According to DFT-PBEsol, ZnInSiN3 (space group Cc) has a ΔHf of -0.60 eV atom⁻¹.
At the MACE-MPA-0 (machine-learned potential) level, NbTaScLaO8 (space group C2) shows a ΔHf of -3.24 eV atom⁻¹.
At the SevenNet-0 (machine-learned potential) level, Rb4Cl3F (space group Pm-3m) shows a ΔHf of -2.12 eV atom⁻¹.
At the PET-MAD-S 1.6 (machine-learned potential) level, BeGeAs2 (space group P3m1) shows a ΔHf of -0.17 eV atom⁻¹.
According to PBE+D3(BJ), Zr2SSe2Te (space group Pm) has a ΔHf of -1.31 eV atom⁻¹.
At the rev-vdW-DF2 level, PdSn (space group Pnma) (remark: doubtful: it includes the strain energy of another functional's geometry) shows a ΔHf of -0.38 eV atom⁻¹.
According to DFT (LDA), SnPbSr3Ba3O2 (space group P-4m2) has a ΔHf of -1.61 eV atom⁻¹.
According to DFT (LDA), GeBiSbSe4 (space group R3m) has a ΔHf of -0.24 eV atom⁻¹.
At the PBE+D3(BJ) level, a sheet of ZrMo3Se3Te5 (space group Pm) (1 layer) shows a ΔHf of -0.37 eV atom⁻¹.
According to DFT-PBEsol, SnPbCs2BrCl5 (space group I4mm) has a ΔHf of -1.51 eV atom⁻¹.
In experiments on TaSi2 (hexagonal, P6222), the formation enthalpy is -119.3 kJ/mol. According to DFT-PBE, TaSi2 (space group I4/mmm) has a ΔHf of -0.40 eV atom⁻¹.
In experiments on HgTe (F-43m), the formation enthalpy is -7.6 kcal/mol (298 K). According to DFT-PBEsol, HgTe (space group F-43m) has a ΔHf of -0.15 eV atom⁻¹.
At the rev-vdW-DF2 level, a sheet of BN (space group P-6m2) (1 layer) shows a ΔHf of -1.30 eV atom⁻¹.
In the lab, CoSb2 (P21/c) shows a formation enthalpy of -54 kJ/mol, or -0.187 eV/atom (298 K). According to DFT-PBE, monoclinic CoSb2 (space group P21/c) has a ΔHf of -0.17 eV atom⁻¹.
At the DFT-PBE level, half-Heusler LuNiSb (space group F-43m) (remark: doubtful: it includes the strain energy of another functional's geometry) shows a ΔHf of -0.82 eV atom⁻¹.
Experimentally, Sc2O3 (cubic, Ia-3) has a formation enthalpy of -1908 kJ/mol (298 K). At the DFT-PBEsol level, Sc2O3 (space group R-3) shows a ΔHf of -3.58 eV atom⁻¹.